Calculated properties

Crystal & Space group & System & Method & Remark & Surface formation energy [J m⁻²] \\
\hline
Hg2Zn3S5 & Imm2 & (100) surface, 3.9 Å film & DFT-PBEsol & - & 0.31 \\
Ni3Te2Se4 & C2/m & (110) surface, 14.4 Å film & SOGGA & doubtful: it includes the strain energy of another functional's geometry & 0.91 \\
arsenopyrite-type FeAsSe(010) surface & - & film 11.6 angstroms in thickness & SevenNet-l3i5 (machine-learned potential) & - & 0.87 \\
Rb$_{3}$LuF$_{6}$(010) surface & C2/m & film 9.9 angstroms in thickness & DFT-PBEsol & - & 0.29 \\
YZnGa3 & I4mm & (100) surface, 10.4 Å film & DFT-HSE06 & doubtful: it includes the strain energy of another functional's geometry & 0.75 \\
Hf$_{2}$TiAl$_{3}$(10$\bar{1}$0) surface & P6$_{3}$/mmc & film 9.2 angstroms in thickness & r2SCAN+SOC & doubtful: it includes the strain energy of another functional's geometry & 1.81 \\
Ca$_{3}$Mg$_{4}$Sc(110) surface & P4/mmm & film 13.4 angstroms in thickness & DFT-HSE06 & doubtful: it includes the strain energy of another functional's geometry & 0.68 \\
CoPtCu4 & P-3m1 & (10-10) surface, 13.5 Å film & PET-OMat-S (machine-learned potential) & - & 1.56 \\
Mg4ZrZn5 & P4/mmm & (110) surface, 6.8 Å film & r2SCAN+D3(BJ) & doubtful: it includes the strain energy of another functional's geometry & 1.26 \\
MgSc$_{4}$Zr(101) surface & P4/mmm & film 12.4 angstroms in thickness & PET-MAD-S 1.6 (machine-learned potential) & - & 1.42 \\
Ir$_{2}$CoAl(11$\bar{2}$0) surface & P3m1 & film 6.8 angstroms in thickness & DFT-r2SCAN & doubtful & 2.43 \\
CsLiCdO2 & P-1 & (010) surface, 16.9 Å film & SevenNet-l3i5 (machine-learned potential) & - & 0.39 \\